DFT results

the antimony tritelluride(0001) surface (space group P-3m1) (Te termination above Sb) was studied in r²SCAN+rVV10, where its cleavage energy equals 19.1 meV Å⁻² and its direction-averaged surface stress (tensile positive) equals 0.1 N/m.